DFT results

## CaF2 (calcium fluoride) (#26)
vdW-DF results
calculated energy gap: 6.19 eV
lab value: CaF2 (Fm-3m): band gap 12.0 eV (approximate value)